Ir1 Mo1 O6 Ru1 in P-3m1, at p = 6 GPa | PBEsol (remark: doubtful: the cell isn't fully relaxed) | cell volume per atom: 9.3 A^3/atom
TaW3SSe7 in P3m1, -1.5% uniaxial strain along [11-20] | GFN1-xTB (tight binding) | cell volume per atom: 18.2 A^3/atom
Ga1 Mg1 O4 Sc1 in R3m | PBEsol | cell volume per atom: 11.2 A^3/atom
GaAl3SbPAs2 in Imm2, Imm2 order with 50% unlike pairs | GFN1-xTB (tight binding) | cell volume per atom: 22.5 A^3/atom
HfPdCu in I4mm, -0.5% biaxial strain in the (110) plane | r2SCAN+D3(BJ)-ATM | cell volume per atom: 15.7 A^3/atom
CaPdAs in P-6m2 | PET-MAD-S 1.6 (machine-learned potential) | cell volume per atom: 21.0 A^3/atom
F6 In2 Mo1 Na1 in I4/mmm | PBEsol | cell volume per atom: 15.7 A^3/atom
Hf2 Mo1 Pb1 in P4/mmm | r²SCAN | cell volume per atom: 20.3 A^3/atom
Pb5 Se7 Sn2 in Immm, Immm configuration, 48% heteroatomic pairs | PET-OMAD-S (machine-learned potential) | cell volume per atom: 27.8 A^3/atom
Bi3 Sb1 Se2 Te4 in Pm, +1% equibiaxial strain in (010) | PET-MAD-S 1.6+D3(BJ) (machine-learned potential) | cell volume per atom: 32.6 A^3/atom
Ba1 Rh1 Si1 in P2_13, -1% equibiaxial strain in (110) | r²SCAN | cell volume per atom: 24.2 A^3/atom
Bi2 Zn1 Zr6 in P-62m | LDA | cell volume per atom: 21.6 A^3/atom